Computed values

Task: estimate the LAK on r2SCAN geometries result for the metal atom (of those within 4 Å) whose 1s level changes most at interstitial H (charge +1) in a-InGaZnO₄ obtained at a quenching rate of 270 K ps⁻¹ (remark: such values missed their lab check; a learned potential made the glass; some sites include a lasting rearrangement of the glass).
Answer: site-averaged magnitude of the ⁷¹Ga NMR quadrupolar coupling C_Q (12 such Ga sites) 17.9 MHz, smallest magnitude of the ⁷¹Ga quadrupole coupling constant C_Q over 12 sites where the metal is Ga 6.9 MHz, highest gallium-71 quadrupolar coupling magnitude C_Q across 12 sites where the atom is gallium 28.6 MHz, 1σ spread in the absolute ⁷¹Ga quadrupole coupling constant C_Q across 12 sites where the atom is Ga 6.5 MHz, size of the quadrupole coupling C_Q of ⁷¹Ga (mean over the 9 sites where it's bonded to 4 O) 17.0 MHz and size of the quadrupole coupling C_Q of ⁷¹Ga (mean over the 3 sites where it's bonded to 5 O) 20.4 MHz